Ca<sub>2</sub>BiSbO<sub>6</sub> (No. 146); r2SCAN shifted to the HSE06 gap; ordinary refractive index at 589 nm: 2.15; index of refraction along c at a wavelength of 589 nm: 2.12
C10H10MnN4O10 (P21/c); r2SCAN+rVV10 shifted to the HSE06 gap; 589 nm refractive index for polarization 20° off the c-axis: 1.48; refractive index at 589 nm for light polarized at 41° to a: 1.78; index of refraction for b-polarized light (589 nm): 1.87
C<sub>12</sub>H<sub>10</sub>CuN<sub>12</sub> (No. 2); r2SCAN+rVV10 shifted to the HSE06 gap; refractive index at 589 nm in a direction 55° from the b axis: 1.58; 589 nm refractive index for polarization 37° off the c-axis: 1.86; refractive index at 589 nm for light polarized at 33° to a: 1.91
C16H18N2O3 (P21); r2SCAN+rVV10 shifted to the HSE06 gap; refractive index at 589 nm for light polarized at 40° to a: 1.65; index of refraction for b-polarized light (589 nm): 1.76; 589 nm refractive index for polarization 44° off the c-axis: 1.97
Sr<sub>6</sub>P<sub>3</sub>N (No. 148); r2SCAN+rVV10 shifted to the HSE06 gap; ordinary refractive index at 589 nm: 2.90; index of refraction along c at a wavelength of 589 nm: 2.85
CaMo<sub>2</sub>O<sub>4</sub> (No. 59); r2SCAN+U shifted to the HSE06 gap; RI at 589 nm (along a): 2.42; index of refraction for b-polarized light (589 nm): 2.19; index of refraction along c at a wavelength of 589 nm: 2.43
CaLaON (Pmma); r2SCAN shifted to the HSE06 gap; RI at 589 nm (along a): 2.17; index of refraction for b-polarized light (589 nm): 2.52; index of refraction along c at a wavelength of 589 nm: 2.21
C<sub>10</sub>H<sub>13</sub>Br<sub>2</sub>N (No. 43); r2SCAN+rVV10 shifted to the HSE06 gap; RI at 589 nm (along a): 1.72; index of refraction for b-polarized light (589 nm): 1.77; index of refraction along c at a wavelength of 589 nm: 1.88
Ba<sub>2</sub>GeTe<sub>4</sub> (No. 40); r2SCAN+rVV10 shifted to the HSE06 gap; RI at 589 nm (along a): 3.28; index of refraction for b-polarized light (589 nm): 3.15; index of refraction along c at a wavelength of 589 nm: 3.32
Tl<sub>3</sub>PaPu<sub>3</sub>S<sub>8</sub> (No. 166); r2SCAN+rVV10 shifted to the HSE06 gap; ordinary refractive index at 589 nm: 2.75; index of refraction along c at a wavelength of 589 nm: 2.46
Ba<sub>2</sub>TiS<sub>4</sub> (No. 139); r2SCAN+rVV10 shifted to the HSE06 gap; ordinary refractive index at 589 nm: 3.75; index of refraction along c at a wavelength of 589 nm: 3.39
MgScGaO<sub>4</sub> (No. 74); r2SCAN shifted to the HSE06 gap; RI at 589 nm (along a): 1.87; index of refraction for b-polarized light (589 nm): 1.89; index of refraction along c at a wavelength of 589 nm: 1.90
LiBiMo<sub>2</sub>O<sub>8</sub> (No. 82); r2SCAN shifted to the HSE06 gap + spin-orbit coupling; ordinary refractive index at 589 nm: 2.46; index of refraction along c at a wavelength of 589 nm: 2.34
TlCrF<sub>3</sub> (No. 127); r2SCAN+U shifted to the HSE06 gap; ordinary refractive index at 589 nm: 1.99; index of refraction along c at a wavelength of 589 nm: 1.87
V(SO<sub>4</sub>)<sub>2</sub> (No. 12); r2SCAN+U+rVV10 shifted to the HSE06 gap; index of refraction for b-polarized light (589 nm): 1.68; refractive index at 589 nm for light polarized at 21° to a: 2.05; 589 nm refractive index for polarization 12° off the c-axis: 2.16
Rb<sub>4</sub>Re<sub>6</sub>S<sub>13</sub> (No. 15); r2SCAN+rVV10 shifted to the HSE06 gap; index of refraction for b-polarized light (589 nm): 2.85; 589 nm index of refraction with vibration direction approximately normal to (100): 2.88; 589 nm refractive index for polarization 5° off the c-axis: 3.02
Lu<sub>2</sub>Ge<sub>2</sub>O<sub>7</sub> (No. 2); r2SCAN shifted to the HSE06 gap; refractive index at 589 nm in a direction 34° from the b axis: 1.88; 589 nm refractive index for polarization 40° off the c-axis: 1.89; refractive index at 589 nm for light polarized at 46° to a: 1.91
BaSr3Sb2O (I4mm); r2SCAN+rVV10 shifted to the HSE06 gap; ordinary refractive index at 589 nm: 3.13; index of refraction along c at a wavelength of 589 nm: 3.14
CdNi<sub>2</sub>AsO<sub>6</sub> (No. 1); r2SCAN+U shifted to the HSE06 gap; refractive index at 589 nm in a direction 54° from the b axis: 2.46; 589 nm refractive index for polarization 18° off the c-axis: 3.11; RI at 589 nm (along a): 3.91
Rb2TeO4 (Ama2); r2SCAN shifted to the HSE06 gap; RI at 589 nm (along a): 1.63; index of refraction for b-polarized light (589 nm): 1.64; index of refraction along c at a wavelength of 589 nm: 1.64
Sr2Ge2Se5 (P21/c); r2SCAN+rVV10 shifted to the HSE06 gap; 589 nm refractive index for polarization 6° off the c-axis: 2.88; index of refraction for b-polarized light (589 nm): 2.90; 589 nm index of refraction with vibration direction approximately normal to (100): 2.98
V<sub>4</sub>Si<sub>4</sub>O<sub>13</sub> (No. 2); r2SCAN+U shifted to the HSE06 gap; 589 nm refractive index for polarization 47° off the c-axis: 1.24; refractive index at 589 nm in a direction 30° from the b axis: 1.73; refractive index at 589 nm for light polarized at 3° to a: 2.06
Li<sub>4</sub>CeSm<sub>3</sub>S<sub>8</sub> (No. 166); r2SCAN shifted to the HSE06 gap; ordinary refractive index at 589 nm: 2.27; index of refraction along c at a wavelength of 589 nm: 2.17
SrAg2SnSeS3 (P1); r2SCAN+rVV10 shifted to the HSE06 gap; refractive index at 589 nm for light polarized at 49° to a: 2.60; refractive index at 589 nm in a direction 39° from the b axis: 2.90; 589 nm refractive index for polarization 43° off the c-axis: 2.96
SrVF<sub>5</sub> (No. 15); r2SCAN+U shifted to the HSE06 gap; index of refraction along c at a wavelength of 589 nm: 1.43; index of refraction for b-polarized light (589 nm): 1.46; refractive index at 589 nm normal to the bc plane: 1.49
BiVO<sub>4</sub> (No. 15); r2SCAN shifted to the HSE06 gap; refractive index at 589 nm for light polarized at 20° to a: 2.09; index of refraction for b-polarized light (589 nm): 2.26; 589 nm refractive index for polarization 38° off the c-axis: 2.29; vs measured: refractive index 2.51 (at 671 nm, greatest principal value)
C<sub>10</sub>H<sub>14</sub>O (No. 36); r2SCAN+rVV10 shifted to the HSE06 gap; RI at 589 nm (along a): 1.66; index of refraction for b-polarized light (589 nm): 1.67; index of refraction along c at a wavelength of 589 nm: 1.69
CsBiGeCl6 (P312); r2SCAN+rVV10 shifted to the HSE06 gap; ordinary refractive index at 589 nm: 1.94; index of refraction along c at a wavelength of 589 nm: 1.93
Ni<sub>2</sub>ScGeO<sub>6</sub> (No. 1); r2SCAN+U shifted to the HSE06 gap; refractive index at 589 nm in a direction 52° from the b axis: 2.18; 589 nm refractive index for polarization 5° off the c-axis: 2.86; refractive index at 589 nm for light polarized at 10° to a: 3.12
FeSnF<sub>6</sub>·6H<sub>2</sub>O (No. 148); r2SCAN+U+rVV10 shifted to the HSE06 gap; ordinary refractive index at 589 nm: 1.42; index of refraction along c at a wavelength of 589 nm: 1.45
LaAl<sub>2</sub>B<sub>28</sub> (No. 1); r2SCAN shifted to the HSE06 gap; refractive index at 589 nm for light polarized at 50° to a: 2.99; refractive index at 589 nm for light polarized at 40° to a: 3.11; refractive index at 589 nm in a direction 25° from the b axis: 3.43
YCr<sub>4</sub>Cm<sub>3</sub>O<sub>12</sub> (No. 6); r2SCAN+U shifted to the HSE06 gap; refractive index at 589 nm in a direction 3° from the b axis: 2.23; RI at 589 nm (along a): 2.24; refractive index at 589 nm approximately along c*: 2.25